formula, symmetry, system, functional, remark, E_f [eV]
Fe14CoNi, Cmmm, "neutral Co-on-Fe antisite (site 1 of 6), 32-atom cell, from the pure elements", DFT (PBEsol), -, -0.10
Y₂ScN₃, "Cmc2₁, #36", "Hᵢ×, 36-atom supercell, referenced to the pure elements", DFT (PBEsol), -, 0.75
CaFe2Al3, Cmcm, "neutral Al vacancy (8-fold site), 24-atom cell, from the pure elements", DFT (r2SCAN), doubtful: it includes the strain energy of another functional's geometry, 2.33
RbTaSBr₄, "C2, #5", "Oᵢ×, 28-atom supercell, referenced to the pure elements", HSE06+D3(BJ), doubtful: it includes the strain energy of another functional's geometry, -1.06